Crystal & Space group & Theory & Remark & Result \\
\hline
magnesium manganese selenide (Mg$_{2}$MnSe$_{3}$) & No. 44 & r²SCAN+rVV10 & - & shear modulus G 16.1 GPa; E 43.9 GPa; Poisson coefficient 0.36; mass per unit volume 3.68 g/cm^3; incompressibility K 52.2 GPa; universal anisotropy factor A$_{U}$ 1.2 \\
C$_{4}$H$_{13}$Na$_{5}$O$_{16}$P$_{2}$ & No. 15 & r²SCAN+rVV10 shifted to the HSE06 gap & - & E$_{onset}$ (direct absorption, α = 1/μm) 7.11 eV; calculated excess of the optical onset over the energy gap 0.17 eV; E$_{onset}$ (direct absorption, α = 10/μm) 7.79 eV; α at 589 nm (direct transitions only) 0.00 per μm; limiting efficiency of a 0.5-micrometre-thick solar cell based on the direct absorption spectrum 0.0 % \\
olivine-type Mn$_{2}$SiS$_{4}$ & No. 62 & DFT (r2SCAN) & - & effective mass of electrons 1.10 mₑ \\
intermetallic Au$_{2}$Al & No. 62 & DFT (r2SCAN) & metallic, and in good metals electrons carry most of the heat & Pugh's ductility index (B/G) 3.71; longitudinal elastic wave velocity (v$_{l}$) 3.62 km s⁻¹; sound velocity v$_{T}$ (shear mode) 1.61 km s⁻¹; average sound speed v$_{avg}$ 1.82 km s⁻¹; Debye temperature 213 K; minimal lattice thermal conductivity (k$_{min}$) 0.59 W m⁻¹ K⁻¹ \\
calcium gold antimonide (CaAu$_{3}$Sb) & No. 14 & DFT (r2SCAN) & - & average atomic basin volume of calcium from Bader analysis 13.0 Å3; average atomic basin volume of gold from Bader analysis 24.1 Å3; average atomic basin volume of antimony from Bader analysis 24.7 Å3 \\
intermetallic Ti$_{2}$ReHg & No. 123 & DFT (r2SCAN) & - & λ at the reflectance dip 560 nm; minimum reflectance of the dip 47 % \\
manganese tantalum vanadium oxide (MnTaV$_{2}$O$_{8}$) & No. 65 & r²SCAN+U & - & magnetization M 0.5 μB/atom \\
intermetallic Fe$_{5}$RhPt$_{4}$ & No. 47 & DFT (r2SCAN) & - & N(E$_{F}$) 0.43 per eV per atom \\
MgPd2Au6 & P42/mnm & DFT (r2SCAN) & - & zz component of the Mg electric-field-gradient tensor in its principal axis system 0.30 ×10²¹ V/m²; electric field gradient asymmetry η at the magnesium nucleus 0.63; magnitude of the Mg quadrupole coupling constant 1.45 MHz; Mg NQR frequency ν$_{NQR}$ (highest line) 0.409 MHz; zz component of the Pd electric-field-gradient tensor in its principal axis system -3.25 ×10²¹ V/m²; electric field gradient asymmetry η at the palladium nucleus 0.20 \\
lithium holmium germanide (LiHoGe) & No. 189 & DFT (r2SCAN) & - & reflectance at a wavelength of 450 nm 54 %; reflectance at a wavelength of 550 nm 48 %; reflectance at a wavelength of 633 nm 50 %; reflectance at a wavelength of 650 nm 50 % \\
calcium tantalum platinum germanide (Ca$_{2}$TaPt$_{4}$Ge$_{3}$) & No. 115 & DFT (r2SCAN) & - & Ge 4p PDOS per atom integrated over occupied states 3.2; occupied Ge 4p band center relative to the Fermi level -3.88 eV \\
SmFeGe2O7 & P21/c & r²SCAN+U & - & electron DOS effective mass 23 mₑ; 300 K effective density of conduction-band states N$_{C}$ 2.7e+21 cm^-3; gap to the next-higher conduction band in the same spin channel 0.00 eV; effective mass (holes) 19 mₑ; hole DOS mass m$_{dh}$ 14 mₑ; N$_{v}$ at 300 K 1.4e+21 cm^-3 \\